According to r2SCAN+rVV10//rev-vdW-DF2, the surface reaction SiCl₂CH₃* → CH₃* + SiCl₂* on C54 TiSi₂(131) (Si/Ti termination, a < b < c setting) (remark: not checked against measurements) has an energy of reaction with all species adsorbed separately of -0.21 eV.
At the r2SCAN+rVV10//rev-vdW-DF2 level, the elementary step CH₃N(CH₂)CH₂* + * → CH₃N(CH)CH₂* + H* on NiAl(100) with Al termination (remark: not checked against measurements) shows an energy of reaction with all species adsorbed separately of -0.01 eV.
According to r2SCAN+rVV10//rev-vdW-DF2, the reaction CHNH2* → NH2* + CH* on Si/Ti-terminated Ti5Si3(0001) (remark: not checked against measurements; run without spin, with rev-vdW-DF2's change with spin added; the program warned about an electronic state) has an energy of reaction with all species adsorbed separately of -1.17 eV.
According to rev-vdW-DF2 on r2SCAN+rVV10 geometries, the reaction Si-O + HBr → Si-Br + H-O of one molecule with one Si-O bond in amorphous SiO₂ network averaging 1/6 OH group per Si atom (model stoichiometry Si₃₆O₇₅H₆) (one representative site, d(Si–O) = 1.59 Å, ∠Si–O–Si = 172°, attacked Si bound to 4 O, leaving O to 2 Si) (remark: the same calculation in r2SCAN+rVV10 missed its lab check on reaction energies; the glass is a bond-switching model; the attacked bond doesn't fully break) has an energy of reaction from the separated gas molecule and glass, negative when energetically favored of 1.24 eV.
According to rev-vdW-DF2, the reaction SiH3Cl* → SiH2Cl* + H* on Si-terminated NbSi2(10-12) precovered with 3.9 N(CH3)2 per nm² (1.53 nm² cell) (remark: not checked against measurements; an adsorbed state may be short-lived) has an energy of reaction with all species adsorbed separately of -0.84 eV.
According to ωB97M-V//r2SCAN+rVV10, the etch step (*C)2(*CH)CH → the surface without it + CH2(g) (CH2 leaving, with its neighbour's H) on diamond(100)-(2×1), with one H on each dimer atom (1.01 nm² cell) (remark: r2SCAN+rVV10 missed its lab check on desorption; for the first to leave a perfect terrace; its electronic state is in doubt; other bonds change too) has an overall reaction energy to the desorbed products of 11.44 eV.
At the r2SCAN+rVV10 level, the reaction Si2H5* → SiH2* + SiH3* (decomposition of an adsorbed fragment; the group's SiH3 moves to a surface Si atom that is two bonds from its site, and its Si atom bonds to a surface Ge atom that is two bonds from its site) at the two atoms of one dimer (Si-Si2H5 and Si-H) on otherwise clean Si0.5Ge0.5(001)-2×1, strained to the lattice of Si (−2.0%) (2.36 nm² cell) (remark: not checked against measurements; one random arrangement of the alloy; other bonds change too; the product isn't quite the equation's; the reference surface isn't in its lowest form) shows a Δ_rE of 1.54 eV.
At the RPBE//rev-vdW-DF2 level, the elementary step CH₃N(CH)CH₂CH₂N(CH₃)CH₃* + * → CH₃N(CH₃)CH₂CH₂NCH₃* + CH* on Al-terminated Ni₂Al₃(101̄1) (remark: not checked against measurements) shows an energy of reaction with all species adsorbed separately of -1.75 eV.
According to optB88-vdW//rev-vdW-DF2, SiH₂Cl₂* → SiHCl₂* + H* on CsCl-type RuSi(110), Ru/Si termination, 3.1 PF₃ per nm² precoverage (0.97 nm² surface supercell) (remark: not checked against measurements; it may split as it lands) has an energy of reaction with all species adsorbed separately of -0.34 eV.
At the RPBE//rev-vdW-DF2 level, dissociation of adsorbed CH₄ into CH₃* and H* on the Al/Ir-terminated (110) surface of IrAl at a CH₃ precoverage of 7.8 nm⁻² (1.02 nm² surface supercell) (remark: not checked against measurements) shows an energy of reaction with all species adsorbed separately of 2.08 eV.
According to r2SCAN+rVV10//rev-vdW-DF2, the reaction TaH2(NH2)Cp2* → TaH2Cp2* + NH2* on N-terminated ε-TaN(10-11) (remark: this method puts whole depositions too far uphill; an adsorbate's ring lies on the surface, and has nearly left its metal) has an energy of reaction with all species adsorbed separately of -1.41 eV.
According to rev-vdW-DF2, the transfer of one H atom from adsorbed Cp to the Cu(111) surface to leave adsorbed cyclo[CCHCHCHCH] (remark: not checked against measurements) has an energy of reaction with all species adsorbed separately of 1.16 eV.
At the RPBE//r2SCAN+rVV10 level, the reaction I* + H* → HI(g) (recombinative desorption) at an adatom and the nearest rest atom (Si-I and Si-H) on Si(111)-2×2 with adatoms, otherwise clean (surface cell area 1.54 nm²) (remark: not checked against measurements) shows a reaction energy ΔE_r to the isolated products of 2.26 eV.
According to HSE06-D3(BJ)//r2SCAN+rVV10 with a ωB97M-V cluster correction, the etch step (*O)3SiF + HCl(g) + NH3(g) → (*O)2SiClF + *OH + NH3(g) (HCl breaking the Si-O back bond, with NH3 as the proton's relay) on single-silanol-terminated (101) surface of α-cristobalite SiO₂ with a hydroxyl density of 4.9 nm⁻² (1.63 nm² supercell) (remark: not checked against measurements) has a reaction energy from separated reactants to separated products of 0.72 eV.
At the r2SCAN+rVV10//rev-vdW-DF2 level, the reaction OCHCHCO* → OCCHCO* + H* on Rh(100) (remark: not checked against measurements) shows an energy of reaction with all species adsorbed separately of 0.24 eV.
According to rev-vdW-DF2, the reaction CF2CCHC(CF2)O* → CFCCHC(CF2)O* + F* on Al/Cu-terminated θ-CuAl2(101) (remark: not checked against measurements; the surface itself rearranges) has an energy of reaction with all species adsorbed separately of -1.52 eV.
At the r2SCAN+rVV10//rev-vdW-DF2 level, the decomposition of surface-bound SiH₃Cl to surface-bound SiH₃ and Cl on Si-terminated CoSi₂(111) bearing an EtCp precoverage of 3.4 per nm² (1.49 nm² surface supercell) (remark: not checked against measurements; the layer rearranges into a lower form than its reference; the surface itself rearranges; the layer has a lower arrangement that the search missed) shows an energy of reaction with all species adsorbed separately of -0.04 eV.
According to RPBE//rev-vdW-DF2, the reaction C₆H₆* → CHCHCHCHCHCH* on Ir(100) (remark: not checked against measurements) has an energy of reaction with all species adsorbed separately of 0.31 eV.
At the rev-vdW-DF2//r2SCAN+rVV10 level, the etch step (*Ge)3GeH + Br2(g) → (*Ge)2GeHBr + *GeBr (Br2 breaking the Ge-Ge back bond) on (111) surface of germanium with every outermost atom terminated by a single hydrogen atom (1.25 nm² supercell) (remark: not checked against measurements; a ligand bridges two atoms, which the equation doesn't show; other bonds change too) shows a reaction energy ΔE_r (product relative to isolated reactants) of -0.36 eV.
According to rev-vdW-DF2 on r2SCAN+rVV10 geometries, the reaction Ga-O + CH3OH → Ga-OCH3 + H-O of one molecule with one Ga-O bond in glassy InGaZnO₄ (avg. over 3 typical bond sites) (remark: the same calculation in r2SCAN+rVV10 missed its lab check on reaction energies; a learned potential made the glass; the search is unsure in glasses with a metal; many such bonds gave no path; at some sites the attacked bond doesn't fully break; at some sites it includes a lasting rearrangement of the glass) has an energy of reaction from the separated gas molecule and glass, negative when energetically favored of 2.13 eV.
At the rev-vdW-DF2 level, the reaction MoH(Cp)* → Mo(Cp)* + H* on Mo/Si-terminated tetragonal MoSi2(110) (remark: this method puts whole depositions too far uphill) shows an energy of reaction with all species adsorbed separately of 0.81 eV.
At the RPBE//rev-vdW-DF2 level, the surface reaction between Al(CH₃)₃Cl* and NiCl* giving Al(CH₃)₂Cl* and Ni(CH₃)Cl* on nickel (111) (remark: this method puts whole depositions too far uphill; a bond is so stretched that an adsorbate may be little more than its pieces; a pose with a barely broken bond is lower) shows an energy of reaction with all species adsorbed separately of -0.56 eV.
At the RPBE//rev-vdW-DF2 level, CH₂C(CH)O(ads) → CH₂C(C)O(ads) + H(ads) on Al/Cu-terminated η2-CuAl(001) in the b < c < a axis setting (remark: not checked against measurements) shows an energy of reaction with all species adsorbed separately of 0.56 eV.
According to r2SCAN+rVV10, the reaction BH3(g) → BH2* + H* (dissociative adsorption; BH2 goes to the Ge atom and H to the Sn atom) at neighbouring atoms of two dimers in one row (bare Ge and bare Sn) on clean Ge(001)-(2×1) surface (surface cell area 2.56 nm²) (remark: not checked against measurements) has a ΔE_rxn from the separated reactants to the product of -0.88 eV.
At the rev-vdW-DF2//r2SCAN+rVV10 level, the etch step *Pd + *Cl → PdCl(g) (the Pd is an adatom, and takes Cl from the terrace) on Pd(111) whose terrace holds 1.0 Cl atoms per nm² (surface unit cell of 1.05 nm²) (remark: not checked against measurements; its electronic state is in doubt; the open-shell product is less sure) shows an overall reaction energy to the desorbed products of 3.07 eV, a desorption energy of the product molecule of 3.05 eV and a desorption energy of the gas-phase product from its most stable adsorbed configuration found of 3.19 eV.
At the r2SCAN on r2SCAN+rVV10 geometries level, the reaction Sn-O + NH3 → Sn-NH2 + H-O of one molecule with one Sn-O bond in glassy SnO₂ (for cleavage of one 2.01 Å bond selected for a low transition-state energy, where the attacked Sn has 6 O neighbors and the departing O has 3 Sn neighbors, with angles of 132° and 138° to the bond at that O) (remark: the same calculation in r2SCAN+rVV10 missed its lab check on reaction energies; a learned potential made the glass; other bonds change too; the search is unsure in glasses with a metal; the attacked bond doesn't fully break) shows an energy of reaction from the separated gas molecule and glass, negative when energetically favored of -0.06 eV.
At the optB88-vdW//rev-vdW-DF2 level, the decomposition of SiH₄* to SiH₃* + H* over silicon-terminated tetragonal WSi₂(112) with preadsorbed oxygen (14.5 atoms/nm²) (1.24 nm² surface supercell) (remark: not checked against measurements; the surface itself rearranges; the layer rearranges into a lower form than its reference; the layer has a lower arrangement that the search missed; may include a further rebuilding of the surface) shows an energy of reaction with all species adsorbed separately of 0.13 eV.
According to rev-vdW-DF2, CH₃CH₂OH* → CH₃CH₂O* + H* on Mo(110) already carrying 3.6 × 10¹⁴ PF₃/cm² (1.12 nm² surface supercell) (remark: not checked against measurements) has an energy of reaction with all species adsorbed separately of -1.39 eV.
According to r2SCAN+rVV10//rev-vdW-DF2, Si₃H₈* ⟶ SiH₃SiH₂* + SiH₃* on Ni/Si-terminated NiSi(111) with an acetylacetonate areal density of 1.9 per nm² (1.54 nm² cell, acac: acetylacetonate) (remark: not checked against measurements; an adsorbed state may be short-lived) has an energy of reaction with all species adsorbed separately of -1.37 eV.
According to r2SCAN+rVV10, the reaction H* + H* → H2(g) (recombinative desorption) at two bonded surface atoms (Ga-H and Sb-H) on otherwise clean GaSb(110) surface (surface cell area 1.58 nm²) (remark: not checked against measurements) has a reaction energy ΔE_r to the isolated products of -0.02 eV, an energy change of reaction up to the adsorbed products of -0.09 eV and a desorption energy E_des (gaseous product) of 0.07 eV.
According to r2SCAN+rVV10//rev-vdW-DF2, the elementary step SiBr₂CH₃* + * → CH₃* + SiBr₂* on Si-terminated Mo₅Si₃(110) (remark: not checked against measurements) has an energy of reaction with all species adsorbed separately of -0.20 eV.
According to rev-vdW-DF2//r2SCAN+rVV10, the etch step Cl2(g) → 2 Cl (each on 1 Si) (Cl2 breaking its Cl-Cl bond) on adsorbate-free 4H-SiC(112̄0) (surface unit cell of 1.07 nm²) (remark: not checked against measurements; its electronic state is in doubt; the path was followed in a higher electronic state) has a ΔE from the separated reactants to the product of -3.84 eV.